Computed values

| Formula | Case | Functional | Remark | Result |
|---|---|---|---|---|
| Ta at the Σ7 (321)[-111] symmetric tilt grain boundary in bcc Mo | 1.08 solute atoms per nm² | PBEsol | the same calculation in r2SCAN missed its lab check | segregation energy from its most stable site in bulk Mo (negative if bound) (most stable site) -0.18 eV |
| Cl diffusion along the coincidence interface of Mo(110) with Ti-terminated TiN(111) | 14:13 surface unit cells, twist angle 0.8°, in-plane strain in TiN of 0.2% and -2.7% | r²SCAN | this method missed its lab check; an idealized interface | segregation energy from its most stable site in bulk Mo (negative if bound) -1.62 eV |